According to r²SCAN-L, SbAsP$_6$ in R3, no. 146 has an average volume per atom of 22 Å3/atom.
According to DFT (r2SCAN), SnSi$_2$C$_3$ in Imm2, no. 44 has an average volume per atom of 12 Å3/atom.